| formula | symmetry | system | method | remark | result |
|---|---|---|---|---|---|
| amorphous SiO2 with 4.1 OH per 100 Å² of surface | - | Mo(CO)6 adsorbed on a full inhibitor layer of butyl(dimethylamino)dimethylsilane (bound by SiMe2(nBu)(NMe2) + H* → SiC6H15* + C2H7N; 2.1 per nm²), less one molecule per cell,, A = 1.45 nm² per cell | transition-state theory on optB88-vdW//r2SCAN+rVV10 | not checked against measurements; one patch of a glass that a learned potential made; the slab has a lower form; with estimated vibrations | E_a(molecular desorption, 250 °C) in the Arrhenius rate law 0.65 eV; log10 of the rate constant for non-dissociative desorption in s⁻¹ at 150 °C 8.7; log10 of the rate constant for non-dissociative desorption in s⁻¹ at 250 °C 10.2; log10 of the rate constant for non-dissociative desorption in s⁻¹ at 350 °C 11.2 |
| Ruddlesden-Popper Sr3Ti2O7 with 1 Pb for Sr in 2 formula units | - | stress-free, space group P1 | DFT-PBEsol | not checked against measurements | lowest optical phonon frequency ω(Γ) for the 24-atom cell with no LO-TO correction 61 cm-1; max. optical phonon freq. at Γ (24-atom cell, no NAC) 810 cm-1 |
| OH⁻-mediated Si–O bond scission in the SiO2 model cluster Si(OH)3-OSiH3 in water | - | 3 extra explicit H2O, [etchant] = 1 M, associative pathway | LC-ωPBE-D3(BJ)/SMD//B3LYP-D4 | this method missed its lab check | G(reactant complex) − G(separated reactants) at 25 °C -13.7 kJ mol⁻¹; Gibbs energy of activation for TS1 measured from the separated reactants (Si-O formation and H transfer, 25 °C) 46.1 kJ mol⁻¹; ΔG of the adduct intermediate with respect to the separate reactants at 25 °C 13.4 kJ mol⁻¹; ΔG(isolated reactants → transition state 2) for cleavage of the Si–O bond at 25 °C 36.8 kJ mol⁻¹; G(product complex) − G(separated reactants) at 25 °C -7.7 kJ mol⁻¹ |
| gas-phase negative ion formation via e⁻ + InH2Br → InHBr + H⁻ | - | - | ωB97M-V//ωB97X-D3(BJ) | not checked against measurements | 0 K thermochemical limit for the reaction 2.18 eV |
| reaction Ru(dmbd)(CO)3(g) + 2 CH3CH(CH3)OH(g) → Ru(s) + 2 CH3C(CH3)O(g) + 2 CH3CCH(g) + 3 HCHO(g) | - | dmbd: 2,3-dimethylbutadiene | ωB97M(2) with measured sublimation enthalpies | the same calculation in ωB97M-V missed its lab check | heat of reaction at 298 K (ΔH) 6.97 eV |
| interstitial O in a stack of monoclinic HfO2(010) between Pt(111) electrodes | - | 1.9 Å from the electrode's outer plane at interface 1, 9.4×10¹³ per cm² | LAK | one site in one model; run without spin; only its sign was checked against measurements | ΔSBH for electrons (positive = increase in effective work function) 0.23 eV |
| silicon-doped wurtzite AlN (18.8% of the cation sites) with 6.25% compensating cation vacancies | - | zero stress, single Al36Si9N48 SQS, monodomain state | DFT (r2SCAN) | the same calculation in r2SCAN+rVV10 missed its lab check | piezo coefficient d33 5.3 pm/V; piezo coefficient d31 -2.2 pm/V; piezo coefficient d15 -2.5 pm/V; effective d33,f of a film clamped by its substrate, along c 4.15 pm/V |
| Ge(SiH3)3-H + HF2⁻ (aqueous Ge-H cleavage, SiGe cluster model) | - | with 3 extra water molecules treated explicitly, 1 mol L⁻¹ etchant, direct pathway involving no adduct | ωB97M-V/SMD//B3LYP-D4 | this method missed its lab check | G(reactant complex) − G(separated reactants) at 25 °C 29.9 kJ mol⁻¹; ΔG_TS relative to the free reactants at 25 °C (Ge–F formed, Ge–H broken, H transferred) 138.9 kJ mol⁻¹; G(product complex) − G(separated reactants) at 25 °C 22.3 kJ mol⁻¹ |
| hydroxylated hexagonal La2O3(0001), with 10.0 OH per nm² | - | surface O atom (bonded to H and 2 La, and to Hf of the adsorbate; level with the adsorbate-free surface's top heavy atom) beside the adsorbed product of the step O-H* + O-Hf(NEtMe)3* → (O)2Hf(NEtMe)2* + HNEtMe (earlier: Hf(NEtMe)4 binds at O-H and loses NEtMe as HNEtMe), coverage 0.83 per nm² | r2SCAN ΔSCF on r2SCAN+rVV10 geometries | its lab check passed, but had no case like this; one of several forms of this termination; the surface is metastable, as it has a lower form; the substrate's O line converged slowly; the product may have lower forms | initial-state O 1s chemical shift referenced to the substrate signal 1.48 eV |
| formation of ScI2* and CH3CH(CH2)CH3* from Sc(CH3CH(CH2)CH3)I2* on Al3Sc(111) terminated by both Al and Sc atoms | - | - | harmonic transition-state theory on rev-vdW-DF2 | this method missed its lab check on barriers; the saddle is mainly another motion than the bond's breaking | base-10 logarithm of the forward reaction rate constant in s⁻¹ at 200 °C 5.5; base-10 logarithm of the forward reaction rate constant in s⁻¹ at 300 °C 6.7; base-10 logarithm of the forward reaction rate constant in s⁻¹ at 400 °C 7.5; log₁₀(k_−1/s⁻¹), reverse step, per site with θ = 1 for each reacting adsorbate, T = 300 °C 9.1 |
| the reaction Rh(EtCp)(cod)* + O* → Rh(EtCp)* + cyclo[CH(O)CH2CH2CHCHCH2CH2CH]* on Rh(111) | - | cod: 1,5-cyclooctadiene | r2SCAN+rVV10//rev-vdW-DF2 | this method puts whole depositions too far uphill; the slab's lower magnetic state isn't used | energy of reaction with all species adsorbed separately -0.99 eV |
| an adlayer of atomic N on Ru/Si-terminated CsCl-type RuSi(110) | - | 0.97 nm² cell | optB88-vdW//rev-vdW-DF2 | not checked against measurements; the surface itself rearranges; lies above a mixture of thinner and denser layers in rev-vdW-DF2 | E_form per adsorbate (mean, 10.3 nm⁻², N2(g) reference) -0.03 eV; E_form per adsorbate (mean, 13.4 nm⁻², N2(g) reference) 0.03 eV |
| bare, unpassivated NiSi(010) (space group No. 62, Pnma setting, b shortest) | - | C atom (bonded to 2 C and N; one of 2 alike) of intact adsorbed benzotriazole, surface coverage 0.89 nm⁻² | PBEsol ΔSCF on r2SCAN+rVV10 geometries | its lab check passed, but had no case like this; the thin slab distorts; the surface is metastable, as it has a lower form | C 1s binding energy (referenced to the Fermi level, calibrated to one measured line) 285.60 eV |
| wurtzite InN | P63mc | Ce_In center | HSE06 + a hydrogenic model with r2SCAN's band mass | an unsure finite-size correction; less sure for a partly filled d or f shell; this method missed its lab check | charge-state transition level (+/0) referenced to the VBM 0.68 eV; charge-state transition level (+/0) under the CBM 0.00 eV |
| gas-phase reaction NiCl2(SMe2) → NiCl2 + Me2S | - | - | a collision-limit estimate on PBE0-D3(BJ) | not checked against measurements | log10 of an upper bound on the high-pressure rate constant in s⁻¹ at 200 °C 4.5; log10 of an upper bound on the high-pressure rate constant in s⁻¹ at 300 °C 6.6; log10 of an upper bound on the high-pressure rate constant in s⁻¹ at 400 °C 8.1 |
| the gas-phase dissociative electron attachment e⁻ + BrO2 → BrO + O⁻ | - | - | PBE0-D3(BJ)//ωB97X-D3(BJ) | not checked against measurements | 0 K thermochemical limit for the reaction 0.69 eV |